Simulation summary

| Formula | Space group | Case | Functional | Remark | Result |
|---|---|---|---|---|---|
| monoclinic Ca3Co4Ga2 | C2/m | - | GGA-PBEsol | - | mean density of states in a window of roughly ±0.2 eV centred on EF 0.569 states/eV per atom; spin polarisation near the Fermi level -8.73 %; Hill shear modulus 30.50 GPa; polycrystalline Young's modulus (Hill) 80.68 GPa; maximum atom-resolved spin moment 1.138 Bohr magnetons; νH 0.323 |
| tetragonal LaSc5Zn4(101) | P4/mmm | d_slab = 6.5 Å | r²SCAN | - | mean density of states in a window of roughly ±0.2 eV centred on EF 1.086 states/eV per atom |
| trigonal NTa2 | P-31m | - | HSE | - | mean density of states in a window of roughly ±0.2 eV centred on EF 0.246 states/eV per atom |
| rhombohedral CGeInV | R3m | atomically thin sheet, 4-layer slab | DFT-LDA | - | mean density of states in a window of roughly ±0.2 eV centred on EF 0.365 states/eV per atom |
| tetragonal HgS3Sn2(100) | I4/mmm | d_slab = 5.9 Å | r2SCAN+SOC | - | mean density of states in a window of roughly ±0.2 eV centred on EF 0.356 states/eV per atom |
| monoclinic In3Pt2Y2(110) | C2/m | d_slab = 11.9 Å | GGA-PBEsol | - | mean density of states in a window of roughly ±0.2 eV centred on EF 0.684 states/eV per atom |
| ScCr2Ga4 | I4/mmm | (101) surface, 11.8 Å film | SOGGA | doubtful | mean density of states in a window of roughly ±0.2 eV centred on EF 0.608 states/eV per atom; spin polarisation near the Fermi level -19.40 %; maximum atom-resolved spin moment 2.941 Bohr magnetons |
| hexagonal Ga3NiRh2Zr3(10-10) | P-62m | d_slab = 12.3 Å | r²SCAN | - | mean density of states in a window of roughly ±0.2 eV centred on EF 0.582 states/eV per atom |
| BaRu2O6 | P-31m | - | v2-sregTM | - | mean density of states in a window of roughly ±0.2 eV centred on EF 0.608 states/eV per atom |
| Ba2SrAg | Pnma | (100) surface, 8.5 Å film | HSEsol | - | mean density of states in a window of roughly ±0.2 eV centred on EF 1.021 states/eV per atom |
| MnFe4Ni5 | P4/m | - | r²SCAN | - | mean density of states in a window of roughly ±0.2 eV centred on EF 0.604 states/eV per atom; spin polarisation near the Fermi level -47.34 %; maximum atom-resolved spin moment 3.631 Bohr magnetons |
| tetragonal B2V3(101) | P4/mbm | d_slab = 9.2 Å | GGA-PBEsol | - | mean density of states in a window of roughly ±0.2 eV centred on EF 0.586 states/eV per atom |
| perovskite SrIrO3 | Pnma | (001) surface, 8.3 Å film | DFT-LDA | - | mean density of states in a window of roughly ±0.2 eV centred on EF 0.724 states/eV per atom |
| Al3CoLa3Si2 | - | film with its surfaces parallel to the (10-10) planes, ~12 Å thick, indexed on the ordered crystal's axes, outermost La replaced by Sc | rMS-RPBEl | - | mean density of states in a window of roughly ±0.2 eV centred on EF 0.535 states/eV per atom |
| hexagonal CaGeZn | P6_3/mmc | - | r²SCAN | - | mean density of states in a window of roughly ±0.2 eV centred on EF 0.193 states/eV per atom |
| Au2Sc2Zn3 | - | film with its surfaces parallel to the (100) planes, approximately 9 Å thick, indexed in the unit cell of the ordered structure | optPBE-vdW | - | mean density of states in a window of roughly ±0.2 eV centred on EF 0.791 states/eV per atom |
| orthorhombic CV3(010) | Cmcm | d_slab = 12.6 Å | HISS | - | mean density of states in a window of roughly ±0.2 eV centred on EF 0.408 states/eV per atom |
| tetragonal Hf4MoPd3(110) | P4/mmm | d_slab = 11.5 Å | HSE | - | mean density of states in a window of roughly ±0.2 eV centred on EF 0.697 states/eV per atom |
| tetragonal MoTa4(101) | I4/mmm | d_slab = 9.5 Å | r²SCAN | - | mean density of states in a window of roughly ±0.2 eV centred on EF 0.986 states/eV per atom |
| cubic AgBaPdSr(110) | F-43m | d_slab = 13.5 Å | DFT-LDA | - | mean density of states in a window of roughly ±0.2 eV centred on EF 0.611 states/eV per atom |
| FePt2 | - | film with its surfaces parallel to the (10-10) planes, ~13 Å thick, outermost Fe replaced by Mn | r²SCAN | - | mean density of states in a window of roughly ±0.2 eV centred on EF 0.619 states/eV per atom; spin polarisation near the Fermi level -44.79 %; maximum atom-resolved spin moment 4.237 Bohr magnetons |
| monoclinic Cu8Pt2Rh(001) | C2/m | d_slab = 11.1 Å | GGA-PBEsol | - | mean density of states in a window of roughly ±0.2 eV centred on EF 0.529 states/eV per atom |
| tetragonal AuHfPd2(110) | P4/mmm | d_slab = 9.7 Å | r²SCAN | - | mean density of states in a window of roughly ±0.2 eV centred on EF 0.405 states/eV per atom |
| CoPdNi2 | I-4m2 | (100) surface, 3.6 Å film | PBEsol+SOC | - | mean density of states in a window of roughly ±0.2 eV centred on EF 1.583 states/eV per atom; maximum atom-resolved spin moment 1.964 Bohr magnetons; maximum absolute local orbital moment 0.090 Bohr magnetons |
| B2 AsNp(110) | - | d_slab = 9.7 Å | PBEsol+SOC | - | mean density of states in a window of roughly ±0.2 eV centred on EF 2.179 states/eV per atom; maximum atom-resolved spin moment 3.528 Bohr magnetons; maximum absolute local orbital moment 3.171 Bohr magnetons |
| orthorhombic Ca3Ga2Ge2 | Immm | - | HSEsol | - | mean density of states in a window of roughly ±0.2 eV centred on EF 0.208 states/eV per atom |
| Au2BaMgZn | - | film with its surfaces parallel to the (100) planes, approximately 9 Å thick | WC | - | mean density of states in a window of roughly ±0.2 eV centred on EF 0.544 states/eV per atom |
| MgNb2Rh3 | P4/mmm | - | BEEF-vdW | - | mean density of states in a window of roughly ±0.2 eV centred on EF 0.891 states/eV per atom |
| orthorhombic BNiTa(001) | Cmcm | d_slab = 9.1 Å | WC | doubtful | mean density of states in a window of roughly ±0.2 eV centred on EF 0.642 states/eV per atom |
| tetragonal Sc4Zr | I4/m | - | HISS | - | mean density of states in a window of roughly ±0.2 eV centred on EF 0.909 states/eV per atom |
| CrRu3 | P-6m2 | (11-20) surface, 6.7 Å film | r²SCAN | doubtful | mean density of states in a window of roughly ±0.2 eV centred on EF 1.104 states/eV per atom |
| Heusler Pd2SnY(110) | - | d_slab = 7.1 Å | HSE | - | mean density of states in a window of roughly ±0.2 eV centred on EF 0.294 states/eV per atom |